First-principles data

compound; case; method; remark; Cl 2p BE shift referenced to the chlorine-on-oxygen defect with charge +1 [eV]; initial-state component of the Cl 2p XPS chemical shift, referenced to chlorine substituting for oxygen in the +1 charge state [eV]; final-state contribution to the Cl 2p core-level shift relative to Cl on the O site in charge state +1 [eV]
monoclinic ZrO₂; Cl_O-Y_Zr complex, charge 0, on the O site with 3 Zr at 2.05 to 2.16 Å, atom: Cl with 4 Zr at 2.44 to 3.28 Å, 9 O at 2.62 to 3.02 Å and 1 Y at 2.69 Å, part of the defect; r2SCAN ΔSCF; such values missed their lab check, which had only other elements; -0.25; -0.29; 0.04